[r²SCAN+rVV10] cubic LiCl(100) deposited on orthorhombic Ba₂ZnBi₂(010): work of separation (WoS) = 0.332 J/m2, smallest cross-interface atomic separation = 2.96 Å, potential step due to the interface dipole = -0.449 eV
[r²SCAN+rVV10] R-3m KBiS2(10-14) on P-3m1 BaMg2P2(10-11): work of separation (WoS) = 0.740 J/m2, smallest cross-interface atomic separation = 2.47 Å, potential step due to the interface dipole = 0.198 eV
[r²SCAN+rVV10] rhombohedral Sb₂Te₂Se(0001) deposited on tetragonal GeO₂(100): work of separation (WoS) = 0.235 J/m2, smallest cross-interface atomic separation = 3.17 Å, potential step due to the interface dipole = -0.669 eV
[r²SCAN+rVV10] interface between Cu(111) and Y₂O₃(110) (remark: this method failed a lab check: a work of adhesion's change between two substrates): interfacial cleavage energy = 1.13 J/m2, adhesion work (no more than twice the surface energy of the metal) = 1.13 J/m2, contact angle θ = 113 °
[r²SCAN+rVV10] face-centered cubic Au(111) deposited on orthorhombic SrSn(010): work of separation (WoS) = 1.58 J/m2, smallest cross-interface atomic separation = 2.98 Å, contact potential V_c = 3.10 eV
[r²SCAN+rVV10] Fm-3m PbS(100) on Fm-3m K2PtCl6(100): work of separation (WoS) = 0.201 J/m2, smallest cross-interface atomic separation = 3.29 Å, potential step due to the interface dipole = 0.210 eV
[r²SCAN+rVV10] Fd-3m YIr2(110) on Pnma LaRhO3(100) (remark: this method failed a lab check: work of separation): work of separation (WoS) = 3.45 J/m2
[r²SCAN+rVV10] face-centered cubic Pd(111) deposited on InSe(0001) (P6̄m2) (remark: this method failed a lab check: work of separation): work of separation (WoS) = 1.10 J/m2